Computed values

With r²SCAN, we obtain for Ru substituting for Si at the coincidence interface of C54 TiSi2(001) with Si-terminated 3C-SiC(111) (one solute atom per 0.59 nm², matched at 3:7 surface cells, rotated by 10.7°, SiC strained by 1.6% and 1%, with a the shortest axis and c the longest) (remark: not checked against measurements; an idealized interface, with no sites tried inside the SiC) an E_seg,min (from a substitutional site in bulk TiSi2, negative if bound) of -3.40 eV.

Calculations on Mn replacing Si at the (113) twin boundary in C54-phase TiSi2 (substituting on the most open Si site, one solute atom per 0.72 nm², with a the shortest axis and c the longest) with r²SCAN (remark: not checked against measurements) yield a bulk-to-segregation-site energy difference for the solute, substitutional in bulk TiSi2 as reference (negative = exothermic segregation) of -1.47 eV.